1. Ga2AlB2As5 in R3m, R3m order with 10% unlike pairs: SevenNet-0 (machine-learned potential) energy relative to the R3m ordering with 40% unlike pairs 2.185 meV/atom